First-principles data

* ordered Zr0.75Ti0.25Zn2 (R3m), uniaxial strain ε = +2.25% along [0001]: CHGNet 0.3.0 (machine-learned potential) E_strained − E_unstrained 1.514 meV/atom, σ (uniaxial, tension positive) 1.324 GPa
* Sb2SeTe2, sheet, +0.8% biaxial strain in its plane: PET-MAD-S 1.6 (machine-learned potential) E_strained − E_unstrained 0.942 meV/atom, average in-plane stress (tensile positive) 0.596 N/m